DFT results

Within r2SCAN+rVV10, the reaction AsH3(g) → AsH2* + H* (dissociative adsorption; AsH2 goes to the Al atom and H to the N atom) at two bonded surface atoms (bare Al and bare N) on clean AlN(10-10) (1.23 nm² cell) (remark: charges from the smooth valence density) is found to have a total Bader charge of the atoms that came from the gas, at the transition state of -0.11 e and a q_Bader of the atoms that came from the gas, with the products adsorbed of -0.28 e.